At the r2SCAN level, hexagonal Sc3Sn4Si (#174) (remark: doubtful: the cell and its end members may not have kept one structure) shows a formation energy referenced to the P-62m phases of Sc3Si5 and Sc3Sn5 of 15.15 meV/atom.